Simulation summary

amorphous Si$_{3}$N$_{4}$ with surface densities of 4.3 NH$_{2}$ and 4.3 NH per nm², reaction [C4H7O2]* + Ru(tmm)(CO)3 → [C4H7O2]Ru(tmm)(CO)2* + CO (Ru(tmm)(CO)3 = tricarbonyl(trimethylenemethane)ruthenium) at a full inhibitor layer of butanoic acid (bound by nPrCOOH + NH2* → C4H7O2* + NH3; 4.3 per nm²), less one molecule per cell,, cell footprint 1.16 nm², gas pressure set to 10 Pa
functional: transition-state theory on optB88-vdW//r²SCAN+rVV10
remark: not checked against measurements; an unconfirmed saddle; its edge-sharing tetrahedra may be unusually reactive; one patch of a glass that a learned potential made; the slab has a lower form; with estimated vibrations
Arrhenius activation energy of the reaction from the adsorbed state at 250 °C: 2.04 eV
log10(k/s⁻¹) from the adsorbed state at 250 °C: -6.2
decadic logarithm of the reverse reaction rate constant, k in s⁻¹, at 250 °C: 9.9
lg of the reactive collision probability at the surface at 250 °C: -17.4

bare (111) face of copper, reaction Zr(NMe2)4 → C8H23N4Zr* + H* (by C-H scission; Zr(NMe2)4 = tetrakis(dimethylamido)zirconium) at a full inhibitor layer of butanethiol (bound by BuSH → C4H9S* + ½ H2; 6.1 per nm²), cell footprint 1.48 nm², gas pressure set to 10 Pa
functional: transition-state theory on rev-vdW-DF2//r²SCAN+rVV10
remark: not checked against measurements; a surface atom is drawn up, over an unknown barrier; from a constrained structure, not a true saddle; with estimated vibrations
Arrhenius activation energy of the reaction from the adsorbed state at 250 °C: 3.13 eV
log10(k/s⁻¹) from the adsorbed state at 250 °C: -19.4
lg of the reactive collision probability at the surface at 250 °C: -35.4

clean (100) surface of TiN, reaction Ru(EtCp)2 → C14H17Ru* + H* (by C-H scission, on the surface's metal atoms; Ru(EtCp)2 = bis(ethylcyclopentadienyl)ruthenium) at a full inhibitor layer of butanethiol (bound by BuSH → C4H9S* + ½ H2; 5.6 per nm²), cell footprint 1.78 nm², gas pressure set to 10 Pa
functional: transition-state theory on r²SCAN+rVV10
remark: not checked against measurements; from a constrained structure, not a true saddle; its electronic state is in doubt; the inhibitors move aside, over an unknown barrier; the reference layer relaxed to a lower form; with estimated vibrations
Arrhenius activation energy of the reaction from the adsorbed state at 250 °C: 4.08 eV
log10 of the prefactor of the reaction from the adsorbed state in s⁻¹ at 250 °C: 13.5
log10(k/s⁻¹) from the adsorbed state at 250 °C: -25.8

non-crystalline SiO$_{2}$ with 4.1 surface OH groups per square nanometer, reaction [C2F3O2]* + MoCl5 → Cl* + [C2F3O2]MoCl4 at a full inhibitor layer of CF3COOH (bound by CF3COOH + OH* → C2O2F3* + H2O; 3.4 per nm²), cell footprint 1.45 nm², gas pressure set to 10 Pa
functional: transition-state theory on HSE06-D3(BJ)//r²SCAN+rVV10
remark: not checked against measurements; one patch of a glass that a learned potential made; the slab has a lower form; with estimated vibrations
Arrhenius activation energy of the reaction from the adsorbed state at 400 °C: 1.97 eV
log10(k/s⁻¹) from the adsorbed state at 400 °C: -1.5
decadic logarithm of the reverse reaction rate constant, k in s⁻¹, at 400 °C: 3.0
lg of the reactive collision probability at the surface at 400 °C: -15.3

Si(100) (2×1) reconstructed surface with every dimer atom capped by one H, reaction Si-H* + RuCp2 → Si-Ru(C5H5)* + CpH (RuCp2 = bis(cyclopentadienyl)ruthenium), cell footprint 1.18 nm², gas pressure set to 10 Pa
functional: transition-state theory on HSE06-D3(BJ)//r²SCAN+rVV10
remark: r2SCAN+rVV10 missed its lab check on sticking probabilities
Arrhenius activation energy of the reaction from the adsorbed state at 250 °C: 1.82 eV
log10(k/s⁻¹) from the adsorbed state at 250 °C: -4.6
decadic logarithm of the reverse reaction rate constant, k in s⁻¹, at 250 °C: 12.1
lg of the reactive collision probability at the surface at 250 °C: -15.7

bare (110) face of tungsten, reaction [C2H3O2]* + HfCl4 → Cl* + [C2H3O2]HfCl3* at a full inhibitor layer of acetic acid (bound by AcOH → C2H3O2* + ½ H2; 7.4 per nm²), less one molecule per cell,, cell footprint 1.48 nm², gas pressure set to 10 Pa
functional: transition-state theory on r²SCAN+rVV10
remark: not checked against measurements; with estimated vibrations
Arrhenius activation energy of the reaction from the adsorbed state at 250 °C: 0.97 eV
log10 of the prefactor of the reaction from the adsorbed state in s⁻¹ at 250 °C: 11.3
log10(k/s⁻¹) from the adsorbed state at 250 °C: 1.9
decadic logarithm of the reverse reaction rate constant, k in s⁻¹, at 250 °C: 10.1
log10(forward TOF / s⁻¹) at 250 °C, without the back reaction: -8.0

non-crystalline Al$_{2}$O$_{3}$ with 7.2 surface OH groups per square nanometer, reaction O-H* + Ru(EtCp)2 → O-Ru(EtCp)* + EtCpH (Ru(EtCp)2 = bis(ethylcyclopentadienyl)ruthenium), cell footprint 1.11 nm², gas pressure set to 10 Pa
functional: transition-state theory on HSE06-D3(BJ)//r²SCAN+rVV10
remark: r2SCAN+rVV10 missed its lab check on sticking probabilities; includes a surface proton's move; one patch of a glass that a learned potential made; the slab has a lower form
Arrhenius activation energy of the reaction from the adsorbed state at 250 °C: 2.19 eV
log10(k/s⁻¹) from the adsorbed state at 250 °C: -9.6

model native oxide of Mo: a-MoO$_{3}$, 4.1 OH nm⁻², reaction [C2H5O]* + MoCl5 → Cl* + [C2H5O]MoCl4 at a full inhibitor layer of ethanol (bound by EtOH + OH* → C2H5O* + H2O; 3.4 per nm²), cell footprint 1.46 nm², gas pressure set to 10 Pa
functional: transition-state theory on rev-vdW-DF2//r²SCAN+rVV10
remark: not checked against measurements; from a constrained structure, not a true saddle; one patch of a glass that a learned potential made; the products lie above the transition state; with estimated vibrations
Arrhenius activation energy of the reaction from the adsorbed state at 400 °C: 0.72 eV
log10(k/s⁻¹) from the adsorbed state at 400 °C: 7.8
lg of the reactive collision probability at the surface at 400 °C: -0.9

amorphous HfO2 with 6.7 OH per nm², reaction [C4H10O3P]H* + Ru(EtCp)2 → [C4H10O3P]Ru(EtCp)* + EtCpH (Ru(EtCp)2 = bis(ethylcyclopentadienyl)ruthenium) at a full inhibitor layer of butylphosphonic acid (bound by BuPO3H2 + OH* → PC4H10O3* + H2O; 3.3 per nm²), 1.19 nm² cell, gas at 10 Pa
functional: transition-state theory on ωB97M-V//r²SCAN+rVV10
remark: not checked against measurements; from a constrained structure, not a true saddle; one patch of a glass that a learned potential made; with estimated vibrations
Arrhenius activation energy of the reaction from the adsorbed state at 250 °C: 2.95 eV
log10(k/s⁻¹) from the adsorbed state at 250 °C: -16.0
decadic logarithm of the reverse reaction rate constant, k in s⁻¹, at 250 °C: 2.1
lg of the reactive collision probability at the surface at 250 °C: -26.3

Cu$_{2}$O(100) with 5.6×10¹⁴ cm⁻² bridging OH (copper native oxide model), reaction O-H* + HfCp(OMe)3 → O-Hf(C5H5)(OMe)2* + MeOH (HfCp(OMe)3 = (cyclopentadienyl)trimethoxohafnium), cell footprint 1.43 nm², gas pressure set to 10 Pa
functional: transition-state theory on optB88-vdW//r²SCAN+rVV10
remark: r2SCAN+rVV10 missed its lab check on sticking probabilities
Arrhenius activation energy of the reaction from the adsorbed state at 250 °C: 0.12 eV
log10(k/s⁻¹) from the adsorbed state at 250 °C: 12.3
decadic logarithm of the reverse reaction rate constant, k in s⁻¹, at 250 °C: 9.3
lg of the reactive collision probability at the surface at 250 °C: 0.0

bare (110) face of molybdenum, reaction Ru(tmm)(CO)3 → Ru(tmm)(CO)2* + CO* (Ru(tmm)(CO)3 = tricarbonyl(trimethylenemethane)ruthenium) at a full inhibitor layer of trimethoxy(propyl)silane (bound by Si(nPr)(OMe)3 → SiC5H13O2* + CH2O* + ½ H2; 2.0 per nm²), less one molecule per cell,, cell footprint 1.54 nm², gas pressure set to 10 Pa
functional: transition-state theory on rev-vdW-DF2//r²SCAN+rVV10
remark: not checked against measurements; the inhibitors move aside, over an unknown barrier; with estimated vibrations
Arrhenius activation energy of the reaction from the adsorbed state at 250 °C: 0.68 eV
log10(k/s⁻¹) from the adsorbed state at 250 °C: 6.6
decadic logarithm of the reverse reaction rate constant, k in s⁻¹, at 250 °C: 12.7
log10(forward TOF / s⁻¹) at 250 °C, without the back reaction: 4.2

bare Ru(0001), reaction Ru(EtCp)2 → C14H17Ru* + H* (by C-H scission; Ru(EtCp)2 = bis(ethylcyclopentadienyl)ruthenium) at a full inhibitor layer of diethyl sulfide (bound by Et2S → C2H5S* + C2H5*; 2.5 per nm²), less one molecule per cell,, 1.57 nm² cell, gas at 10 Pa
functional: transition-state theory on rev-vdW-DF2//r²SCAN+rVV10
remark: not checked against measurements; an unconfirmed saddle; the inhibitors move aside, over an unknown barrier; with estimated vibrations
Arrhenius activation energy of the reaction from the adsorbed state at 250 °C: 0.61 eV
log10(k/s⁻¹) from the adsorbed state at 250 °C: 7.2
decadic logarithm of the reverse reaction rate constant, k in s⁻¹, at 250 °C: 9.4
lg of the reactive collision probability at the surface at 250 °C: -2.2

amorphous TiO2 with 4.1 OH per nm², reaction O-H* + Hf(NMe2)4 → O-Hf(NMe2)3* + HNMe2 (Hf(NMe2)4 = tetrakis(dimethylamido)hafnium) at a full inhibitor layer of 3-hexyne (bound by hexyne + H* → C6H11*; 2.7 per nm²), 1.46 nm² cell, gas at 10 Pa
functional: transition-state theory on HSE06-D3(BJ)//r²SCAN+rVV10
remark: not checked against measurements; an unconfirmed saddle; one patch of a glass that a learned potential made; with estimated vibrations
Arrhenius activation energy of the reaction from the adsorbed state at 250 °C: 1.01 eV
log10(k/s⁻¹) from the adsorbed state at 250 °C: -1.1
lg of the reactive collision probability at the surface at 250 °C: -14.7

hydroxylated m-ZrO$_{2}$($\bar{1}$11) with 4.5 bridging OH/nm², reaction C3H9OSi* + H2O → C3H10OSi + OH* at a full inhibitor layer of (dimethylamino)trimethylsilane (bound by SiMe3(NMe2) + H* → SiC3H9* + C2H7N; 3.0 per nm²), cell footprint 1.33 nm², gas pressure set to 10 Pa
functional: transition-state theory on ωB97M-V//r²SCAN+rVV10
remark: r2SCAN+rVV10 missed its lab check on layers' densities and losses; a higher saddle may lie on the way
Arrhenius activation energy of the reaction from the adsorbed state at 250 °C: 0.96 eV
log10(k/s⁻¹) from the adsorbed state at 250 °C: 3.0
decadic logarithm of the reverse reaction rate constant, k in s⁻¹, at 250 °C: 11.5
lg of the reactive collision probability at the surface at 250 °C: -5.9